At the GGA-PBEsol level, SnSi₃C₂Ge₂ (Pmm2, #25) ((001) in-plane biaxial strain of +3%, no out-of-plane cell relaxation) shows a density of states N(E) averaged over approximately EF ± 0.2 eV of 0.238 states/eV per atom, an energy relative to the unstrained structure of 20.03 meV per atom and a ⟨σ∥⟩ (tension positive) of 6.098 GPa.